DFT results

| Formula | System | Functional | Remark | Result |
|---|---|---|---|---|
| non-crystalline In–Ga–Zn oxide with [In]:[Ga]:[Zn] = 10:1:1 | O atom (bonded to 3 In at 2.06 to 2.12 Å) (the lower in coupling of 2 such), defect-free quenched configuration #6 | r2SCAN | such values missed their lab check; a learned potential made the glass | quadrupole coupling C_Q of ¹⁷O 4.38 MHz; field-gradient asymmetry η 0.19 |
| non-crystalline In–Ga–Zn oxide with [In]:[Ga]:[Zn] = 3:2:1 | O atom (bonded to 1 In and 3 Ga; to 3 Ga without the defect; 2.56 Å from the defect) at interstitial H (charge +1; as a hydroxyl; nearest metals Ga at 2.4 Å, Ga at 2.6 Å, Ga at 2.6 Å, In at 2.6 Å and In at 2.9 Å) | LAK on r2SCAN geometries | such values missed their lab check; a learned potential made the glass | quadrupole coupling C_Q of ¹⁷O 3.77 MHz |
| amorphous In-Zn mixed oxide with a molar In-to-Zn ratio of 1:2 | O atom (neighbours Zn at 1.90 Å (which has 4 O), Zn at 1.91 Å (4 O), Zn at 1.92 Å (4 O); 2.16 Å from the defect) at an O vacancy (charge 0; the missing O was bonded to 2 In and 2 Zn; nearest metals Zn at 2.1 Å, Zn at 2.2 Å, In at 2.3 Å, In at 2.6 Å and Zn at 3.3 Å) | LAK on r2SCAN geometries | such values missed their lab check; a learned potential made the glass | quadrupole coupling C_Q of ¹⁷O 4.31 MHz; field-gradient asymmetry η 0.22 |
| amorphous Ga-Zn oxide (Ga:Zn = 1:2) | O atom (bonded to 1 Ga and 3 Zn; 3.63 Å from the defect) at interstitial H (charge -1; as a hydroxyl; nearest metals Zn at 2.5 Å, Zn at 2.6 Å, Ga at 2.7 Å, Zn at 2.7 Å and Ga at 2.7 Å) | r2SCAN | such values missed their lab check; a learned potential made the glass; metals trap two of the electrons, and in HSE06 such forms are almost never as stable as charge +1; includes a lasting rearrangement of the glass | quadrupole coupling C_Q of ¹⁷O 3.31 MHz; field-gradient asymmetry η 0.72 |
| amorphous In-Ga mixed oxide with a molar In-to-Ga ratio of 3:1 | O atom (bonded to 1 In and 2 Ga at 1.87 to 2.27 Å), defect-free quenched configuration #5 | r2SCAN | such values missed their lab check; a learned potential made the glass | quadrupole coupling C_Q of ¹⁷O -4.17 MHz; field-gradient asymmetry η 0.84 |
| non-crystalline In–Ga–Zn oxide with [In]:[Ga]:[Zn] = 2:1:1 | O atom (bonded to 4 In at 2.14 to 2.58 Å), defect-free quenched configuration #8 | HSE06 on r2SCAN geometries | such values missed their lab check; a learned potential made the glass | quadrupole coupling C_Q of ¹⁷O 2.24 MHz |
| Ga₂O₃ with an amorphous structure | O atom (bonded to 3 Ga at 1.80 to 1.89 Å), defect-free quenched configuration #8 | HSE06 on r2SCAN geometries | such values missed their lab check; a learned potential made the glass | quadrupole coupling C_Q of ¹⁷O 4.64 MHz |
| amorphous Ga-Zn oxide (Ga:Zn = 1:1) | O atom (bonded to 3 Ga at 1.83 to 1.89 Å), defect-free, quenched sample 7 | HSE06 on r2SCAN geometries | such values missed their lab check; a learned potential made the glass | quadrupole coupling C_Q of ¹⁷O 5.20 MHz |
| non-crystalline In–Ga–Zn oxide with [In]:[Ga]:[Zn] = 2:1:3 | O atom (bonded to 1 In, 1 Ga and 2 Zn; 3.54 Å from the defect) at interstitial H (charge -1; as H on metal; nearest metals Zn at 1.6 Å, Zn at 1.7 Å, Ga at 2.5 Å, Zn at 2.5 Å and Ga at 3.0 Å) | HSE06 on r2SCAN geometries | such values missed their lab check; a learned potential made the glass; usually not the lowest form at this charge; the sign means little, as η is near 1 | quadrupole coupling C_Q of ¹⁷O -2.29 MHz |
| non-crystalline In–Ga–Zn oxide with [In]:[Ga]:[Zn] = 1:4:1 | O atom (bonded to 3 Ga; 2.69 Å from the defect) at an O vacancy (charge +2; the missing O was bonded to 1 In, 1 Ga and 1 Zn; nearest metals Ga at 2.4 Å, Zn at 2.6 Å, In at 2.6 Å, Ga at 2.8 Å and Ga at 2.9 Å) | r2SCAN | such values missed their lab check; a learned potential made the glass | quadrupole coupling C_Q of ¹⁷O 6.86 MHz; field-gradient asymmetry η 0.46 |
| non-crystalline In–Ga–Zn oxide with [In]:[Ga]:[Zn] = 1:2:1 | O atom (bonded to 3 In and 1 Ga; 2.67 Å from the defect) at interstitial H (charge -1; as H on metal; nearest metals Ga at 1.6 Å, Ga at 2.7 Å, Zn at 2.7 Å, Zn at 3.0 Å and Zn at 3.3 Å) | r2SCAN | such values missed their lab check; a learned potential made the glass; usually not the lowest form at this charge | quadrupole coupling C_Q of ¹⁷O 2.87 MHz; field-gradient asymmetry η 0.34 |
| amorphous In-Zn mixed oxide with a molar In-to-Zn ratio of 1:1 | O atom (neighbours Zn at 1.95 Å (which has 4 O), In at 2.07 Å (5 O), In at 2.14 Å (6 O), In at 2.25 Å (5 O); 2.55 Å from the defect) at an O vacancy (charge 0; the missing O was bonded to 3 In and 1 Zn; nearest metals Zn at 1.6 Å, In at 2.0 Å, In at 2.0 Å, In at 2.9 Å and In at 3.1 Å) | r2SCAN | such values missed their lab check; a learned potential made the glass; the sign means little, as η is near 1 | quadrupole coupling C_Q of ¹⁷O -1.56 MHz; field-gradient asymmetry η 1 |